DFT results

Within MACE-MPA-0 (machine-learned potential), GaAl3N4 (Pmc21) (Pmc21 order with 33% unlike pairs) is found to have a volume per atom of 10.9 Å³/atom.